First-principles data

Q: What does DFT-r2SCAN give for an N vacancy with added H near the interface of Al2O3 on GaN(0001) (0.9 Å into the GaN from interface 2, the N face, (000-1), of GaN against Al2O3) (remark: one site in one model; a lower state of another sort isn't counted; the passivant doesn't stay bonded at the defect; an unsure charge correction; not checked against measurements)?
A: The binding energy of H relative to a free H atom (positive if bound), charge state +3 before and after binding is 3.52 eV and the E_bind(H) (relative to the isolated atom, εF at the VBM of GaN, positive if exothermic) is 3.75 eV.

Q: What does r2SCAN+rVV10 give for the band of the bend of OH bonded to two Hf (the highest in wavenumber of 5 such; one mode per cell) at the reacting site after the step O-H* + TiCl4 → O-TiCl3* + HCl on hydroxylated (1̄11) face of monoclinic-phase HfO₂ with singly coordinated OH at 2.3 nm⁻² and bridging OH at 2.3 nm⁻² (slab model with a cell area of 1.3 nm²) (remark: such values missed their lab check in r2SCAN+rVV10; the product may have lower forms)?
A: The vibrational frequency in the harmonic approximation is 1084 1/cm and the ν̃_harm with H replaced by ²H is 786 1/cm.